Computed values

Q: What does HSE06 on r2SCAN geometries give for a Zn atom (bonded to 4 O; 3.53 Å from the defect) at an O vacancy holding one H (charge -1; as H on metal; the missing O was bonded to 2 Ga and 1 Zn; nearest metals Ga at 1.7 Å, Ga at 1.9 Å, Zn at 2.4 Å, Ga at 2.6 Å and Ga at 3.7 Å) in amorphous phase of In-Ga-Zn-O with 2:1:1 cation stoichiometry (remark: such values missed their lab check; a learned potential made the glass; the structure isn't a minimum in HSE06; metals trap two of the electrons, and in HSE06 such forms are almost never as stable as charge +1)?
A: The C_Q (e²qQ/h) of ⁶⁷Zn is 31.7 MHz.

Task: estimate the HSE06 on r2SCAN geometries result for a Zn atom (bonded to 4 O; 2.47 Å from the defect) at interstitial H (charge +1; as a hydroxyl; nearest metals Zn at 2.3 Å, Zn at 2.5 Å, In at 2.6 Å, Zn at 2.9 Å and In at 2.9 Å) in non-crystalline In-Zn oxide of metal composition In:Zn = 1:1 (remark: such values missed their lab check; a learned potential made the glass).
Answer: C_Q (e²qQ/h) of ⁶⁷Zn 23.5 MHz

Q: What does r2SCAN with semicore states give for a Zn atom (bonded to 4 O at 1.92 to 2.25 Å) in amorphous InGaZnO4 of low density (5.53 g/cm³) (defect-free, quenched sample 6) (remark: such values missed their lab check; a learned potential made the glass)?
A: The C_Q (e²qQ/h) of ⁶⁷Zn is 30.2 MHz.

Q: What does r2SCAN give for a Zn atom (bonded to 5 O; 3.12 Å from the defect) at interstitial H (charge -1; as H on metal; nearest metals Zn at 1.6 Å, In at 2.1 Å, Zn at 2.6 Å, Zn at 2.7 Å and Zn at 3.1 Å) in amorphous phase of In-Ga-Zn-O with 3:1:2 cation stoichiometry (remark: such values missed their lab check; a learned potential made the glass; usually not the lowest form at this charge)?
A: The C_Q (e²qQ/h) of ⁶⁷Zn is -20.3 MHz and the EFG asymmetry parameter η is 0.75.